{"formula": "C6H16O4SSn", "sg": "P-1", "xc": "r2SCAN+rVV10", "elastic constant (C44) [GPa]": 8.1, "elastic constant (C55) [GPa]": 4.5, "elastic constant (C66) [GPa]": 2.3, "elastic constant (C14) [GPa]": 1.6, "elastic constant (C15) [GPa]": -0.8, "elastic constant (C16) [GPa]": -0.8}
{"formula": "Pd2SnSi", "sg": "P21/m", "xc": "r²SCAN", "elastic constant (C46) [GPa]": 8.7}
{"formula": "C4H20FO4P", "sg": "I41/a", "xc": "r2SCAN+rVV10", "elastic constant (C16) [GPa]": -1.1}
{"formula": "Ca2PtZn5", "sg": "Cmcm", "xc": "r²SCAN", "elastic constant (C11) [GPa]": 110, "elastic constant (C12) [GPa]": 41.0, "elastic constant (C13) [GPa]": 42.4, "elastic constant (C22) [GPa]": 101, "elastic constant (C23) [GPa]": 57.6, "elastic constant (C33) [GPa]": 112}
{"formula": "Sr2SnTe3", "sg": "Immm", "xc": "r2SCAN+rVV10", "elastic constant (C44) [GPa]": 13.5, "elastic constant (C55) [GPa]": 45.1, "elastic constant (C66) [GPa]": 13.5}
{"formula": "Sr3Pd3Ga", "sg": "C2/m", "xc": "r²SCAN", "elastic constant (C11) [GPa]": 61.9, "elastic constant (C12) [GPa]": 34.7, "elastic constant (C13) [GPa]": 33.2, "elastic constant (C22) [GPa]": 76.6, "elastic constant (C23) [GPa]": 32.0, "elastic constant (C33) [GPa]": 65.0}
{"formula": "Hf2MoGa", "sg": "P4/mmm", "xc": "r²SCAN", "elastic constant (C11) [GPa]": 233, "elastic constant (C12) [GPa]": 110, "elastic constant (C13) [GPa]": 98.3, "elastic constant (C33) [GPa]": 202, "elastic constant (C44) [GPa]": 65.5, "elastic constant (C66) [GPa]": 67.7}
{"formula": "Ca2LaMoO6", "sg": "P-1", "xc": "r2SCAN+U", "elastic constant (C11) [GPa]": 227, "elastic constant (C12) [GPa]": 112, "elastic constant (C13) [GPa]": 79.2, "elastic constant (C22) [GPa]": 203, "elastic constant (C23) [GPa]": 80.6, "elastic constant (C33) [GPa]": 156}
{"formula": "CaAgBiTe3", "sg": "P21/m", "xc": "r2SCAN+rVV10", "elastic constant (C11) [GPa]": 43.6, "elastic constant (C12) [GPa]": 23.3, "elastic constant (C13) [GPa]": 39.4, "elastic constant (C22) [GPa]": 77.1, "elastic constant (C23) [GPa]": 31.2, "elastic constant (C33) [GPa]": 51.0}
{"formula": "BaMnSn2F8", "sg": "P-1", "xc": "r2SCAN+U+rVV10", "elastic constant (C44) [GPa]": 10.2, "elastic constant (C55) [GPa]": 11.0, "elastic constant (C66) [GPa]": 23.4, "elastic constant (C14) [GPa]": -3.6, "elastic constant (C15) [GPa]": 10.9, "elastic constant (C16) [GPa]": -0.2}
{"formula": "C4H2F2N2O3", "sg": "P212121", "xc": "r2SCAN+rVV10", "elastic constant (C11) [GPa]": 22.9, "elastic constant (C12) [GPa]": 22.9, "elastic constant (C13) [GPa]": 10.4, "elastic constant (C22) [GPa]": 31.6, "elastic constant (C23) [GPa]": 16.5, "elastic constant (C33) [GPa]": 19.0}
{"formula": "BaCrF7", "sg": "P21/c", "xc": "r2SCAN+U", "elastic constant (C46) [GPa]": -0.5}
{"formula": "SrSn3Te4", "sg": "Cmmm", "xc": "r2SCAN+rVV10", "elastic constant (C11) [GPa]": 79.1, "elastic constant (C12) [GPa]": 6.4, "elastic constant (C13) [GPa]": 46.3, "elastic constant (C22) [GPa]": 118, "elastic constant (C23) [GPa]": 5.7, "elastic constant (C33) [GPa]": 76.9}
{"formula": "lanthanum magnesium borate", "sg": "P21/c", "xc": "r²SCAN", "elastic constant (C46) [GPa]": 1.1}
{"formula": "Ca8Pt2Au3", "sg": "Cmmm", "xc": "r²SCAN", "elastic constant (C44) [GPa]": 10.1, "elastic constant (C55) [GPa]": 30.3, "elastic constant (C66) [GPa]": 9.9}
{"formula": "Mn3GaC", "sg": "Pm-3m", "xc": "r²SCAN", "elastic constant (C11) [GPa]": 255, "elastic constant (C12) [GPa]": 44.5, "elastic constant (C44) [GPa]": 51.8}
{"formula": "AuIn5Se8", "sg": "F-43m", "xc": "r2SCAN+rVV10", "elastic constant (C11) [GPa]": 74.4, "elastic constant (C12) [GPa]": 61.5, "elastic constant (C44) [GPa]": 28.2}
{"formula": "Ni2ScAsO6", "sg": "R3", "xc": "r2SCAN+U", "elastic constant (C11) [GPa]": 345, "elastic constant (C12) [GPa]": 150, "elastic constant (C13) [GPa]": 130, "elastic constant (C33) [GPa]": 324, "elastic constant (C44) [GPa]": 109, "elastic constant (C14) [GPa]": -3.4}
{"formula": "C12H12CuN2O6S", "sg": "C2/c", "xc": "r2SCAN+rVV10", "elastic constant (C46) [GPa]": -1.4}
{"formula": "K2Pt(CN)4Cl2", "sg": "P21/c", "xc": "r²SCAN", "elastic constant (C44) [GPa]": 6.1, "elastic constant (C55) [GPa]": 10.9, "elastic constant (C66) [GPa]": 8.8, "elastic constant (C15) [GPa]": -3.0, "elastic constant (C25) [GPa]": 1.8, "elastic constant (C35) [GPa]": 5.0}
{"formula": "Al(TeO3)F", "sg": "P21/c", "xc": "r²SCAN", "elastic constant (C46) [GPa]": 4.7}
{"formula": "Y2Ru2Si2B", "sg": "C2/m", "xc": "r²SCAN", "elastic constant (C46) [GPa]": -9.1}
{"formula": "SnSbSe", "sg": "R-3m", "xc": "r2SCAN+rVV10", "elastic constant (C11) [GPa]": 81.6, "elastic constant (C12) [GPa]": 30.4, "elastic constant (C13) [GPa]": 14.5, "elastic constant (C33) [GPa]": 30.3, "elastic constant (C44) [GPa]": 11.8, "elastic constant (C14) [GPa]": 2.3}
{"formula": "La2Ni4CuAs3", "sg": "P-4m2", "xc": "r²SCAN", "elastic constant (C11) [GPa]": 210, "elastic constant (C12) [GPa]": 65.7, "elastic constant (C13) [GPa]": 99.9, "elastic constant (C33) [GPa]": 191, "elastic constant (C44) [GPa]": 61.5, "elastic constant (C66) [GPa]": 35.5}